First-principles data

triclinic K2GaTiCl6 (space group P-1, no. 2); r²SCAN+U+rVV10; electron mass 6° off the [01−1] direction 5.2 m_0; electron mass 7° off the [011] direction 14 m_0